## NaYBi (I4/mmm, No. 139)
GGA-PBEsol results
DOS near EF (about ±0.2 eV): 0.640 states/eV per atom

## RuCoGeSi, (100) slab, about 14 Å thick (on the ordered crystal's own axes), with Pd for the outermost Ge
r²SCAN results
DOS near EF (about ±0.2 eV): 0.363 states/eV per atom
electron spin polarization in an energy window around EF: -8.04 %
largest local spin magnetic moment μ_spin: 1.661 μB

## LuFe2B2C (Fmmm, No. 69)
PET-OMat-S (machine-learned potential) results
atomic volume: 10.8 Å3/atom

## ordered In0.4Ga0.4Al0.2Sb (Cm, No. 8)
GGA-PBE results
length of lattice vector a: 14.99 Å
length of lattice vector b: 4.505 Å
lattice parameter c: 11.06 Å